Simulation summary

compound, space group, measured, functional, result
pseudowollastonite-type barium germanate, -, BaGeO3 (hexagonal): density = 4.73 g/cm³, DFT-r2SCAN, shear modulus 30.1 GPa; Young's modulus 77.9 GPa; Poisson ratio 0.29; density 4.68 g/cm³; hydrostatic bulk modulus 60.9 GPa; universal anisotropy index 0.44
K2HI, Pnma, -, r²SCAN+rVV10, formation energy -0.98 eV/atom
Mg3Pt4In4, Immm, -, DFT-r2SCAN, states at the Fermi level per eV per atom of its element (Pt 5d) 0.27; states at the Fermi level per eV per atom of its element (In 5s) 0.10; states at the Fermi level per eV per atom of its element (In 5p) 0.39
Ni4GeVO8, I-4m2, -, r²SCAN+U, shear modulus 79.0 GPa; Young's modulus 210 GPa; Poisson ratio 0.33; density 5.73 g/cm³; hydrostatic bulk modulus 203 GPa; universal anisotropy index 0.17